DFT results

Compound; Symmetry; System; Functional; Remark; Result
trigonal MnHfSb2; P-3m1; -; DFT (PBEsol); -; "C12 45.84 GPa; C13 60.65 GPa; C33 129.8 GPa; C44 92.21 GPa; largest local spin magnetic moment μ_spin 3.170 μ_B; Poisson's ratio νH in the Hill approximation 0.238"
MoSi2-type Au2Al; -; nickel replacing aluminum (Ni_{Al}), site fraction 1/9; hybrid DFT (HSE06); -; electronic density of states near the Fermi level (within about 0.4 eV) 0.229 states/eV per atom
Cd2SPo; I-42d; -; r2SCAN+rVV10; -; mean atomic volume 30.8 Å³ per atom
tetragonal BaPd2GeAs(100) slab; I4/mmm; d_slab = 6.6 Å; hybrid DFT (HSE06); -; computed energy gap 0.00 eV
orthorhombic Y3Sn7(100) slab; Cmmm; d_slab = 6.5 Å; DFT (r2SCAN); -; "slab thickness between the outermost nuclei 4.802 Å; shortest interatomic distance 2.853 Å"
tetragonal MoCo2Al(110) slab; P4/mmm; d_slab = 9.5 Å; HISS; -; work function 4.53 eV
orthorhombic Mg4NiRhCo2Sb4; I222; -; DFT (PBEsol); -; enthalpy of formation -0.34 eV per atom
monoclinic La2AgSi2; C2/m; -; MS-PBEl; doubtful: it includes the strain energy of another functional's geometry; enthalpy of formation -0.60 eV per atom
rhombohedral BaNiCu2; R3m; -; DFT (r2SCAN); -; mean atomic volume 20.5 Å³ per atom
cubic Y6LuGaO; F-43m; -; DFT (r2SCAN); -; "calculated density 5.586 g/cm3; nearest-neighbor distance averaged over all atoms 2.637 Å; lattice parameter a 9.811 Å; average distance from Ga to its 12 nearest neighbors 3.469 Å; average distance from Lu to its 12 nearest neighbors 3.469 Å"
Li2TlAsS4; I-42m; (100) surface, 13.2 Å film; DFT (PBEsol); -; computed energy gap 1.39 eV
tetragonal Nb5CrMn4(110) slab; P4/mmm; d_slab = 6.4 Å; HSE12; doubtful: it includes the strain energy of another functional's geometry; E_surf 0.80 J/m²